DFT-r2SCAN predicts that Ti2WAl (Fm-3m) has a B_0 of 166 GPa.
DFT-r2SCAN gives LuRbCs2F6 (Fm-3m, cubic) an electron band mass of 0.48 m_e.
r2SCAN+rVV10 gives AgLaBaS3 (C2/m, monoclinic) a minimum silver–sulfur bond distance d_min of 2.61 Å, a minimum lanthanum–sulfur bond distance d_min of 2.86 Å and a minimum barium–sulfur bond distance d_min of 3.12 Å.
r2SCAN shifted to the HSE06 gap predicts that Ru2Ba5O10 (P63/mmc, hexagonal) has a RI at 589 nm (polarization ⊥ c) of 2.34 and a refractive index at 589 nm for light polarized along c of 2.55.
DFT-r2SCAN gives AuFeV (I4mm, tetragonal) a V_zz(V) of 0.50 ×10²¹ V/m², a η_Q(V) of 0.00, a V quadrupolar coupling magnitude of 0.635 MHz, a frequency of the uppermost V NQR line of 0.136 MHz, a V_zz(Fe) of 0.20 ×10²¹ V/m² and a η_Q(Fe) of 0.00.
r2SCAN+rVV10 predicts that AlBiBa2S5 (Cmc21, orthorhombic) has an Al quadrupolar coupling magnitude of 5.60 MHz and a frequency of the uppermost Al NQR line of 1.61 MHz.
r2SCAN+rVV10 shifted to the HSE06 gap predicts that C8H8AgF3N4O3S (P-1, triclinic) has a photon energy at which the direct absorption coefficient reaches 1 μm⁻¹ of 3.75 eV, a calculated onset–gap separation (E_onset − E_gap) of 0.07 eV, a photon energy at which the direct absorption coefficient reaches 10 μm⁻¹ of 3.77 eV, an α_direct at λ = 589 nm of 0.00 per μm and an ideal solar conversion efficiency of a 0.5 micron thick PV cell without phonon-assisted absorption of 0.3 %.
r2SCAN+rVV10 gives CH8BLiN2O (C2/c, monoclinic) a rate of change of the band gap with pressure of -153 meV/GPa, a calculated volume deformation potential of the band gap a_V of 1.94 eV, a calculated dE_g^dir/d ln V of 2.24 eV and a bulk modulus B of 12.7 GPa.
r2SCAN+rVV10 gives ThInNaBr6 (P-31c, trigonal) a minimum thorium–bromine bond distance d_min of 2.85 Å, a minimum sodium–bromine bond distance d_min of 2.93 Å and a minimum indium–bromine bond distance d_min of 3.23 Å.
DFT-r2SCAN gives OsPb2NaO6 (P21/c, monoclinic) a total DOS at the Fermi energy calculated with SOC of 0.31 per eV per atom.
DFT-HSE06 predicts that Ra3NpO6 (C2/m) has a calculated band gap of 4.00 eV.
DFT-r2SCAN predicts that Ir2RuMg8 (Immm, orthorhombic) has an unscreened plasma frequency of 3.61 eV, a v_F,rms of 5.00 ×10⁵ m/s, a ρλ of 20.1 ×10⁻¹⁶ Ω m², a ħω_p,min of 2.86 eV, an ω_p,max of 4.29 eV and a product of resistivity and electron mean free path along the most favourable axis of 14.7 ×10⁻¹⁶ Ω m².
r2SCAN+U+rVV10 gives V2Rb3Br9 (P63/mmc, hexagonal) a rate of change of the band gap with pressure of -108 meV/GPa, a calculated volume deformation potential of the band gap a_V of 1.86 eV, a calculated dE_g^dir/d ln V of 1.31 eV, a logarithmic volume derivative of the magnetic moment of 0.05 and a bulk modulus B of 17.3 GPa.
DFT-r2SCAN gives Cu7Mg3Si4 (C2/m, monoclinic) a small-sphere absorption in water over the 400–700 nm range of 16 μm²/μm³ and a small-sphere absorption in water over the 700–1350 nm range of 4.7 μm²/μm³.
r2SCAN+rVV10 gives NaCmBr4 (P-1, triclinic) a total magnetic moment of 0.00 μB per formula unit.
r2SCAN+rVV10 predicts that ZnBa2GeN (P21/m, monoclinic) has an average Bader volume per Ba atom of 28.4 Å3, an average Bader volume per Zn atom of 19.3 Å3, an average Bader volume per Ge atom of 37.9 Å3 and an average Bader volume per N atom of 17.9 Å3.
DFT-r2SCAN predicts that AlZnAuCu (F-43m, cubic) has a V/N of 14.3 Å^3/atom.
DFT-r2SCAN gives MgAg7Zn5 (Imm2) an unscreened plasma frequency of 6.53 eV, a v_F,rms of 9.59 ×10⁵ m/s, a ρλ of 11.5 ×10⁻¹⁶ Ω m², a ħω_p,min of 6.18 eV, an ω_p,max of 6.99 eV and a product of resistivity and electron mean free path along the most favourable axis of 9.98 ×10⁻¹⁶ Ω m².
DFT-r2SCAN gives Cu3PdLa2 (Fmmm, orthorhombic) a La 5d partial density of states at the Fermi level per eV per La atom of 1.22, a La 4f partial density of states at the Fermi level per eV per La atom of 0.12, a Pd 4d partial density of states at the Fermi level per eV per Pd atom of 0.14 and a Cu 3d partial density of states at the Fermi level per eV per Cu atom of 0.085.
r2SCAN+rVV10 gives La6CoAs2 (Pmc21) a V/N of 27.6 Å^3/atom.
r2SCAN+rVV10 predicts that Tl5SbSe6 (C2/m, monoclinic) has a total DOS at the Fermi energy calculated with SOC of 0.19 per eV per atom.
DFT-r2SCAN predicts that GaZnCuMn (F-43m, cubic) has an average Bader volume per Mn atom of 12.3 Å3, an average Bader volume per Cu atom of 13.2 Å3, an average Bader volume per Zn atom of 13.4 Å3 and an average Bader volume per Ga atom of 15.2 Å3.
DFT-r2SCAN predicts that PtCo2Fe (I4/mmm, tetragonal) has a net magnetization of 1.70 T and a spin polarization at the Fermi level of -65 %.
r2SCAN+rVV10 predicts that HgCs4Cl6 (P4/mnc, tetragonal) has a convex hull distance ΔE_hull of 14 meV atom⁻¹, an E_coh per atom of 3.01 eV atom⁻¹, a ρ of 4.11 g/cm3 and a formation energy per atom including spin-orbit coupling of -1.946 eV atom⁻¹.
DFT-r2SCAN predicts that MnSb (manganese monoantimonide) (Pmma, orthorhombic) has a B_0 of 44 GPa.
r2SCAN+rVV10 shifted to the HSE06 gap predicts that ScMnKTe3 (Cmcm, orthorhombic) has a refractive index along the a axis at 589 nm of 3.76, a refractive index at 589 nm for light polarized along b of 2.90 and a refractive index at 589 nm for light polarized along c of 3.77.
DFT-HSE06 predicts that UTm2Ca3N6 (C2/m, monoclinic) (remark: 4f levels left out) has a calculated minimum vertical gap between the valence and conduction bands of 2.86 eV, a calculated band gap with SOC of 2.61 eV and a calculated minimum direct band gap with spin-orbit coupling of 2.65 eV.
r2SCAN+U+rVV10 predicts that MoTl2I4Cl2 (P-1, triclinic) has an electron band mass of 1.90 m_e.
DFT-r2SCAN predicts that Ni7Co4Fe (P-1, triclinic) has a stiffness coefficient c24 of -3.5 GPa, a stiffness coefficient c25 of 45.4 GPa, a stiffness coefficient c26 of 0.9 GPa, a stiffness coefficient c34 of 5.5 GPa, a stiffness coefficient c35 of 10.4 GPa and a stiffness coefficient c36 of 4.9 GPa.
r2SCAN+rVV10 shifted to the HSE06 gap predicts that PuLiCs2Cl6 (Fm-3m, cubic) has a refractive index n (λ → ∞) of 1.67, an electronic dielectric constant of 2.78, an index of refraction n for 589 nm light of 1.69, a V-number of 54, a photon energy at which the direct absorption coefficient reaches 1 μm⁻¹ of 4.01 eV and a calculated onset–gap separation (E_onset − E_gap) of 0.40 eV.
DFT-HSE06 predicts that NiTlCs2OF5 (I4mm, tetragonal) has a calculated band gap of 2.94 eV.
r2SCAN+rVV10 predicts that SnSO4 (tin(II) sulfate) (Pnma, orthorhombic) has a B_0 of 30 GPa.